At the PBEsol level, MoB4 (P63/mmc) shows a C33 of 932.5 GPa, a C44 of 194.3 GPa, a VRH Poisson's ratio of 0.196, a polycrystalline longitudinal sound velocity of 10.18 km s⁻¹, a polycrystalline shear wave velocity of 6.258 km s⁻¹ and a Debye temperature from elastic constants of 1022 K.

According to optPBE-vdW, HZnOF (Pnma) (+3% shear strain between [100] and [010]) has a calculated VBM–CBM gap of 2.66 eV. Measurements on unstrained HZnOF (Pna21) find an optical gap of 3.6 eV (298 K, direct transition assumed, UV-Vis Tauc plot).

At the LDA level, WNi₂ (Immm) shows a density of states N(E) averaged over approximately E_F ± 0.2 eV of 0.607 states/eV per atom and an average Fermi velocity of 4.162 10⁵ m/s.

According to SCAN, θ-MnN (I4/mmm) (+2.4% biaxial strain in the (001) plane) has a magnetic moment per atom of 0.00 μ_B/atom.

At the rev-vdW-DF2 level, β1-Cu3Al (Fm-3m) shows a lowest q = 0 optical phonon frequency ν_opt (minus sign if imaginary) of 155.8 cm⁻¹.

According to r2SCAN+D3(BJ), TaPtSe3Te (Cm) has a ΔE_f of -0.52 eV per atom.

According to HISS, Ti₅Cu (Cmmm) (on the lattice of V5Cu) has a calculated VBM–CBM gap of 0.00 eV.

According to rVV10, GeS (R-3m) has a lowest q = 0 optical phonon frequency ν_opt (minus sign if imaginary) of 67.91 cm⁻¹.

According to PET-OMAD-S (machine-learned potential), CdPbBi₂ (I4̄2d) has an incompressibility of 34 GPa.

At the HSE06 level, MgSnO3 (P21/m) shows an atomic volume of 13.0 Å3/atom.

At the HISS level, TaGeSi (C2/c) shows a calculated VBM–CBM gap of 0.00 eV. When TaGeSi (phase not stated) is measured, the band gap is 0 eV (metallic, no gap).

According to HSE06, SrSnF₆ (Fm3̄m) has a calculated E_g^dir of 8.089 eV.

At the r2SCAN level, CsLi₂Sb (Pmmn) shows a ΔE_f of -0.71 eV per atom.

According to HSE06, Ba₄BiTe₂Br (I4/mmm) (on the lattice of Sr4BiTe2Br) has a lowest q = 0 optical phonon frequency ν_opt (minus sign if imaginary) of 36.69 cm⁻¹.

At the rMS-RPBEl level, TiSnPt₂Se₈ (P2/m) (remark: doubtful: it includes the strain energy of another functional's geometry) shows a ΔE_f of -0.45 eV per atom.

According to r2SCAN, NiPtCu₈ (P2/m) has a density of states N(E) averaged over approximately E_F ± 0.2 eV of 0.381 states/eV per atom.

According to rSCAN, Ti₄RuPtSi₄ (C2/m) has an atomic volume of 14.8 Å3/atom.

According to PET-MAD-S 1.6+D3(BJ) (machine-learned potential), FrKBr₂ (R3̄m) has a ΔE_f of -2.07 eV per atom.

According to r2SCAN, MnFeB₂ (Amm2) (+3% biaxial strain in the (001) plane) has a lattice parameter a of 3.016 angstrom, a unit cell dimension b of 3.051 angstrom, a lattice parameter c of 7.563 angstrom, a crystal density of 6.318 g cm⁻³, a mean nearest-neighbour distance of 1.989 angstrom and a smallest first-neighbour distance of iron of 2.181 angstrom.

At the RPA@r2SCAN level, MoWO₄ (P4/mmm) (remark: doubtful: the cell and its end members may not have kept one structure) shows a ΔE_mix vs. Fm3̄m MoO₂ and Fm3̄m WO₂ of -79.14 meV/atom.

According to r2SCAN, Ti₄MoWC₄ (Pm) (+0.75% biaxial strain in the (001) plane) has a lattice parameter a of 5.300 angstrom, a unit cell dimension b of 3.061 angstrom, a lattice parameter c of 7.447 angstrom, a crystal density of 7.348 g cm⁻³, a mean nearest-neighbour distance of 2.115 angstrom and a smallest first-neighbour distance of titanium of 2.097 angstrom.

At the HSE03 level, ScPtNiCu (Pmmm) shows a calculated VBM–CBM gap of 0.00 eV.

At the PET-OMat-S (machine-learned potential) level, ScNb₂Si (P4/mmm) shows a lowest q = 0 optical phonon frequency ν_opt (minus sign if imaginary) of 112.0 cm⁻¹.

According to PBEsol, C54 RuAl₂ (+1.5% uniaxial strain along [010], other dimensions held) (remark: doubtful: the gap is so narrow that the bands may be crossed or inverted) has a calculated E_g^dir of 1.204 eV.